Simulation summary

a-InGaZnO4 model prepared by cooling at 270 K/ps, Ga atom (bonded to 4 O; 3.63 Å from the defect) at an O vacancy (charge +2; the missing O was bonded to 1 In and 2 Zn; nearest metals Zn at 2.6 Å, Zn at 2.7 Å, In at 3.1 Å, Zn at 3.5 Å and Ga at 3.6 Å) by HSE06 on r2SCAN geometries (remark: such values missed their lab check; a learned potential made the glass; includes a lasting rearrangement of the glass) -> nuclear quadrupole coupling constant C_Q of ⁷¹Ga 19.7 MHz